An O atom (bonded to H and C; donating an H bond to O) of intact adsorbed CF3COOH on dried non-crystalline SiO2 with strained, surface-exposed Si and free OH at an areal density of 1.4 nm⁻² (surface coverage 0.69 nm⁻²) was studied in r²SCAN+rVV10 (remark: one small patch, and a learned potential made the glass; the surface is metastable, as it has a lower form; at best metastable, as a reacted form is lower), where its d(O–H) equals 1.02 Å, its d(O–C) equals 1.27 Å, its donated H-bond length (H···O) equals 1.57 Å and its height h above the top non-H atom of the adsorbate-free slab equals -0.3 Å.
Within r²SCAN+rVV10, a surface O atom (bonded to H, and to C of the adsorbate; 1.6 Å above the adsorbate-free surface's top heavy atom) beside reacted CO2 (turned into CHO3 (with OH from the slab, on Al)) on amorphous Al2O3 with a surface OH density of 7.2 nm⁻² (surface coverage 0.90 nm⁻²) (remark: one small patch, and a learned potential made the glass; the surface is metastable, as it has a lower form; other products may be lower) is found to have a d(O–H) of 0.97 Å and a distance from surface O to the bonded C atom of the adsorbate of 1.34 Å.